First-principles data

Calculations on the reaction O-H* + Ru(tmm)(CO)3 → O-Ru(CO)3(tmm·H)* (Ru(tmm)(CO)3 = tricarbonyl(trimethylenemethane)ruthenium) on amorphous SiO<sub>2</sub> with 4.1 OH/nm² (1.45 nm² periodic slab model) with optB88-vdW//r2SCAN+rVV10 (remark: r2SCAN+rVV10 missed its lab check on barriers; one patch of a glass that a learned potential made; the reference surface relaxed to a lower form; the slab has a lower form) yield a surface reaction barrier starting from the adsorbed state of 0.96 eV and a transition-state energy relative to the separated reactants of -0.10 eV.